| Formula | Case | Method | Remark | e²qQ/h of ²⁷Al [MHz] |
|---|---|---|---|---|
| theta-Al2O3 | Hf_Al defect, charge 0, spin 1/2, on the Al site with 6 O at a mean 1.93 Å, about Cs symmetry, nucleus: Al with 6 O at 1.84 to 2.00 Å, 4.39 Å from the atom with the most spin | DD-PBE0 on HSE06 geometries | the sign means little, as η is near 1 | 4.40 |